First-principles data

a mean-field microkinetic model on optB88-vdW//rev-vdW-DF2 (worse than guessing on published processes) run on three-step CpRh(η4-C4H6)/NH3/H2 thermal ALD process for Rh on Rh(111), doses: 10 Pa for 2 s then 100 Pa for 10 s then 100 Pa for 10 s, with 5 s purges (remark: this model missed its lab check; the precursor already loosens a ligand as it lands; the model has no sink for the precursor's carbon, so any that stays limits growth; self-limited growth, with solid C favoured) finished: net Rh GPC at 200 °C = 0.21 atoms/nm², net Rh GPC at 300 °C = 1.8 atoms/nm²